Compound; Space group; System; Functional; Remark; Surface energy [J/m²]
O16 Pd1 Zn15 (010) surface; No. 1; -; r2SCAN; -; 1.04
I8 Mo3 (11-1) surface; No. 14; -; r2SCAN+rVV10; -; 0.22
Mg2 Mn3 O8 (10-12) surface; No. 186; -; r2SCAN+U; may be polar; 1.43
Zr2CoCuSn2; P3m1; (01-12) surface; r2SCAN; -; 1.61
Al16 Co7 Hf6 (100) surface; No. 225; -; r2SCAN+rVV10; -; 2.40
black ZnP2 (10-1) surface; -; -; r2SCAN; -; 0.77
PtAs; P-3m1; (0001) surface; r2SCAN; -; 0.53
Hg4TeSe3; Pmn21; (110) surface; r2SCAN; perhaps lowered by a distortion; 0.13
A15 Mo3Pt; Pm-3n; (310) surface; r2SCAN; -; 2.93
Ce3GeO8; I-42m; (112) surface; r2SCAN; -; 1.03
Ti3AlC4; Pm-3m; (100) surface; r2SCAN; -; 1.61
IrAl3; P63/mmc; (10-10) surface; r2SCAN; -; 1.27
Al1 N1 Ti3 (011) surface; No. 63; -; r2SCAN; -; 2.16
Co1 Fe1 Si1 (01-12) surface; No. 164; -; r2SCAN; -; 2.08
C1 Mg1 Ti3 (100) surface; No. 221; -; r2SCAN; -; 1.93
Ag1 Al1 Mg2 S4 (102) surface; No. 121; -; r2SCAN; -; 0.66
Co1 Ni2 Ti1 (100) surface; No. 123; -; r2SCAN; -; 2.65
As4 Ga2 Mg1 Sn1 (102) surface; No. 121; -; r2SCAN+rVV10; -; 0.79
chalcopyrite CdGeAs2; I-42d; (110) surface; r2SCAN+rVV10; -; 0.70
TlCu4S3; P4/mmm; (103) surface; PBEsol; perhaps lowered by a distortion; 0.25
Al1 Mg1 O4 Sc1 (10-11) surface; No. 160; -; r2SCAN+rVV10; -; 1.49
N4 Y1 Zr5 (401) surface; No. 12; -; r2SCAN; -; 1.96
Hg1 Ni2 O4 (211) surface; No. 141; -; r2SCAN+U+rVV10; may be polar; 1.25
Ba2IrO3; Immm; (001) surface; r2SCAN; -; 0.55